1. trigonal RbLi2ScAs2 (P-3m1): SG4 (remark: doubtful) ⟨ε_∞⟩ 12.75, mean long-wavelength refractive index 3.571
2. 2H-AgAlO2, uniaxially strained by +3% along [0001], zero transverse strain: MS-PBEl strain-induced change in total energy 12.92 meV/atom, axial stress under uniaxial loading (tensile positive) 12.10 GPa
3. NaGaSTe (Cc): PET-MAD-S 1.6+D3(BJ) (machine-learned potential) V/N 26.8 A^3/atom
4. orthorhombic Ca2RhCuGa (Imm2): LDA V/N 19.2 A^3/atom
5. monoclinic InAl2As2Bi (Pm), fixed InAl2As2Sb cell: r2SCAN0 calculated energy band gap 1.11 eV
6. tetragonal Ag2CaSiTe4 (I-42m): MACE-MPA-0 (machine-learned potential) second-order elastic constant C44 12.90 GPa, Voigt-Reuss-Hill Poisson ratio ν_VRH 0.361, polycrystalline longitudinal sound velocity 3.064 km s⁻¹, transverse sound velocity v_t of the polycrystalline aggregate 1.429 km s⁻¹, Debye temperature (elastic) 148.2 K
7. Cu2CdGeS2Se2 (Fmm2): SevenNet-l3i5 (machine-learned potential) V/N 22.1 A^3/atom
8. orthorhombic NaCuSe (Cmcm), pressurized to 6 GPa: MGGAC calculated energy band gap 1.71 eV
9. tetragonal HfTe (I41md): SOGGA11 V/N 24.0 A^3/atom
10. trigonal TiSnS4 (P-3m1), ε_biax = +2.25% in the (0001) plane: PBEsol+DMFT calculated energy band gap 0.62 eV
11. Ti3Nb3Pt2 (Pmm2): MACE-MPA-0 (machine-learned potential) K_0 197 GPa
12. Zn4SSeTe2 (Cm): HSE06 calculated direct band gap 1.349 eV